When CdI2-type GeTe2 is calculated with r2SCAN+rVV10, the atomic volume is 28.4 Å³/atom.